DFT results

Calculations on the (0 1 0) facet of IrSi (P2₁/c, #14) (15.9 Å thick layer) with BEEF-vdW yield an electronic DOS in a window of about ±0.2 eV centered on the Fermi energy of 0.242 states/eV per atom.
Calculations on the (0 1 0) facet of In₅Ag (Cmmm, #65) (19.6 Å thick layer) with DFT (LDA) (remark: doubtful) yield an electronic DOS in a window of about ±0.2 eV centered on the Fermi energy of 0.394 states/eV per atom.
Calculations on the (1 0 0) facet of Al₅Zn₂Ba (Immm, #71) (8.5 Å thick layer) with DFT-HSE06 yield an electronic DOS in a window of about ±0.2 eV centered on the Fermi energy of 0.282 states/eV per atom.
With r2SCAN+SOC, we obtain for the (1 1 0) facet of ZnNbSc₂ (P4/mmm, #123) (6.5 Å thick layer) an electronic DOS in a window of about ±0.2 eV centered on the Fermi energy of 0.984 states/eV per atom.
With rVV10, we obtain for Rh₂LaP₂ (P4/nmm, #129) an electronic DOS in a window of about ±0.2 eV centered on the Fermi energy of 0.596 states/eV per atom.
Calculations on GaRu₃Ti₂ (P4/mmm, #123) with vdW-DF-C09 yield an electronic DOS in a window of about ±0.2 eV centered on the Fermi energy of 0.401 states/eV per atom.
Calculations on the (1 0 0) facet of SnGaAu₄Sb₂ (I4/mmm, #139) (11.2 Å thick layer) with DFT-PBEsol yield an electronic DOS in a window of about ±0.2 eV centered on the Fermi energy of 0.478 states/eV per atom.
Calculations on a (100) slab of InCaN (slab thickness of about 11 Å, indexed in the ordered cell, In atoms nearest the surface replaced with Ag) with DFT-r2SCAN yield an electronic DOS in a window of about ±0.2 eV centered on the Fermi energy of 0.559 states/eV per atom.